Calculated properties

isolated system of one neutral hydrogen atom and one neutral gallium atom, lowest electronic state found, relative to the separate atoms by scalar-relativistic CCSD(T) (remark: not checked against measurements) -> interaction energy (0.25 Å apart) 413.7 eV, interaction energy (0.3 Å apart) 266.7 eV, interaction energy (0.35 Å apart) 179.6 eV, interaction energy (0.4 Å apart) 125.8 eV, interaction energy (0.45 Å apart) 91.19 eV, interaction energy (0.5 Å apart) 68.00 eV
adsorbed CH3CNHCH on Ir(111) by optB88-vdW//rev-vdW-DF2 (remark: the same calculation in rev-vdW-DF2 missed its lab check) -> formation energy (against CH4(g), NH3(g) and H2(g)) 1.99 eV
gaseous IrOCl⁻, doublet, anion of: chlorooxoiridium by B2GP-PLYP-D3(BJ)//ωB97X-D3(BJ) (remark: a ground state's spin is unsure; spin-contaminated) -> electronic energy of the quartet relative to the doublet 0.19 eV
reaction CHCHCHCO* + O* → CCHCHCO* + OH* on the Rh(111) surface by harmonic transition-state theory on optB88-vdW//rev-vdW-DF2 (remark: the same calculation in rev-vdW-DF2 missed its lab check on barriers) -> log10 of the forward rate constant in s⁻¹ (200 °C, per site at unit coverages) 0.3, log10 of the forward rate constant in s⁻¹ (300 °C, per site at unit coverages) 2.6, log10 of the forward rate constant in s⁻¹ (400 °C, per site at unit coverages) 4.2, log10 of the backward rate constant in s⁻¹ (300 °C, per site at unit coverages) 2.3
neutral complex [Zn(C4H4O6)(H2O)5] in water, octahedral, singlet, ligand bound by 1 carboxyl O, protonated at alcohol O ×2; ligand, in any protonation state: L-tartrate by B3LYP-D4/C-PCM with no outer waters -> O-H bond length of the most positive H 0.971 Å, zero-point energy 564.7 kJ/mol, coordination number of Zn 6
TiO2 (anatase), (101) film at +0.5% biaxial strain, space group C2/m by r2SCAN+rVV10 (remark: not checked against measurements) -> mean bond length of Ti 1.948 Å, shortest bond of Ti 1.925 Å, effective coordination number of Ti 6, largest displacement of Ti from its ideal site 0.01 Å, largest displacement of O from its ideal site 0.01 Å
amorphous InGaZnO4, O atom (bonded to 1 In, 1 Ga and 2 Zn; 3.55 Å from the defect) at an O vacancy (charge +2; the missing O was bonded to 1 In and 3 Zn; nearest metals Zn at 2.2 Å, In at 2.2 Å, Zn at 2.4 Å, Zn at 2.5 Å and Zn at 3.3 Å) by LAK on r2SCAN geometries (remark: such values missed their lab check; a learned potential made the glass) -> quadrupole coupling C_Q of ¹⁷O 1.95 MHz
gaseous BF3(SMe2), name: (dimethyl sulfide)trifluoroboron by ωB97X-D3(BJ) -> B-F distance (center to ligand) 1.367 Å, B-S distance 2.144 Å, smallest F-B-F angle 115 degrees, largest F-B-F angle 116 degrees, smallest F-B-S angle 102 degrees, largest F-B-S angle 103 degrees
diamond-cubic Ge (Fd-3m), interstitial Al, charge +1 by r2SCAN + T-matrix (remark: not checked against measurements) -> resonant phonon-scattering frequency 4.2 THz
adsorbed SiH2Cl on Mo(110) by rev-vdW-DF2 (remark: some starts fell apart, so it may be short-lived) -> shortest bond from adsorbate Si to surface Mo 2.50 Å, shortest bond from adsorbate H to surface Mo 1.86 Å, Si-H bond length within the adsorbate 1.74 Å, Si-Cl bond length within the adsorbate 2.07 Å
freestanding ZrO2 membrane with (011) faces and 12 cation layers, derived from the antipolar orthorhombic Pbca polymorph, indexed on a 10.1 × 5.3 × 5.1 Å cell, bare by one-shot HSE06 on r2SCAN+rVV10 orbitals and geometries (remark: not checked against measurements; the k-mesh can miss a band edge) -> electron affinity (from the bulk band edge, mean of both faces) 2.02 eV
a-HfO2-coated a-In3GaZn2O8, mean line of the regular Hf atoms inside the amorphous HfO2 in a stack by PBEsol on HSE06 geometries (remark: one small model of the interface; the frozen core made Hf's shifts 21% too large in test molecules) -> standard deviation over atoms of the initial-state Hf 4f shift 0.27 eV
reaction Ru(tmm)(CO)3(g) + 11/3 O3(g) → Ru(s) + 4 CO2(g) + 3 CO(g) + 3 H2O(g), tmm: trimethylenemethane by r2SCAN+rVV10//rev-vdW-DF2 (remark: this method missed its lab check, putting depositions too far uphill) -> electronic reaction energy -26.97 eV, reaction free energy with each gas at 1 bar (200 °C) -30.55 eV, reaction free energy with each gas at 1 bar (300 °C) -31.30 eV, reaction free energy with each gas at 1 bar (400 °C) -32.04 eV
gas-phase reaction Ni(CO)3(PF3) → Ni(CO)2(PF3) + CO by a collision-limit estimate on r2SCAN-D4//PBE0-D3(BJ) (remark: not checked against measurements) -> log10 of an upper bound on the high-pressure rate constant in s⁻¹ (200 °C) 1.9, log10 of an upper bound on the high-pressure rate constant in s⁻¹ (300 °C) 4.8, log10 of an upper bound on the high-pressure rate constant in s⁻¹ (400 °C) 6.9
gas-phase ion-pair formation e⁻ + 1,3-C4F6 → CF2CFCCF2⁺ + F⁻ + e⁻, parent molecule: hexafluoro-1,3-butadiene by B2GP-PLYP-D3(BJ)//ωB97X-D3(BJ) (remark: not checked against measurements) -> thermochemical threshold energy at 0 K 9.52 eV
rutile phase of TiO2, (110) film strained 25% of the way to the lattice of RhO2, space group Ima2, the ideal rutile cell's axes a ≤ b, single domain at 0 K and fixed strain by r2SCAN+rVV10 with PBEsol's Born charges and ε∞ (remark: this method missed its lab check; its symmetry isn't settled; undoped rutile TiO2 comes out much too soft) -> permittivity between fields of ±1 MV/cm (normal to the film) 229, polarization induced by 1 MV/cm (normal to the film) 20.18 μC/cm², energy density stored at 1 MV/cm (normal to the film) 7.78 J/cm³